GGA-PBEsol run on Q³ α-cristobalite SiO2(101) surface (4.9 SiOH nm⁻²), band of the Si-O stretch of OH bonded to Si (mixed with the bend of OH bonded to Si; motion of the slab's own bonds; 5 modes per cell) at the reacting site before the step O-SiMe3* + SiCl4 → O-SiCl3* + SiMe3Cl (earlier: SiMe3(NMe2) binds at O-H and loses NMe2 as HNMe2), 1.6 nm² supercell (remark: not checked against measurements) finished: infrared intensity (per cell, field normal to the surface) = 340 km/mol